At the DFT (r2SCAN) level, the (100) face of W2Nb5 (I4/mmm) (4.8 Å slab) shows a mean distance to the nearest neighbour of 2.644 Å, a distance between the film's outermost nuclei of 2.950 Å and a shortest distance between two atoms of 2.408 Å.